DFT results

We ran PBE on CuZn3O4 (No. 8) and found that its Cu-site bond length averaged over the 4 nearest neighbours is 2.000 angstrom.